Calculated properties

According to r²SCAN on HSE06 geometries, a Ge dopant on a Zr site in m-zirconia (charge +1, spin 1/2, about C1 symmetry, nucleus: Zr with 7 O at 2.03 to 2.22 Å, 2.21 Å from the atom with the most spin) has an e²qQ/h (⁹¹Zr) of -36.6 MHz and a spin-up minus spin-down electron count in the atom's Voronoi cell of -0.011 electrons.